{"compound": "NaCl·H2O", "space_group": "Pmma", "method": "r2SCAN+rVV10", "in-plane electron effective mass [m₀]": 0.48, "m*_DOS (electrons) [m₀]": 0.46, "Nc at 300 K [cm⁻³]": 7.8e+18, "gap to the next-higher conduction band [eV]": 1.55, "hole effective mass [m₀]": 6.1, "in-plane effective mass of holes [m₀]": 5.5}
{"compound": "Sr(OH)2·H2O", "space_group": "Pmc21, #26", "method": "r2SCAN+rVV10", "in-plane electron effective mass [m₀]": 0.50, "m*_DOS (electrons) [m₀]": 0.50, "Nc at 300 K [cm⁻³]": 8.9e+18, "gap to the next-higher conduction band [eV]": 1.80, "hole effective mass [m₀]": 3.9, "in-plane effective mass of holes [m₀]": 2.7}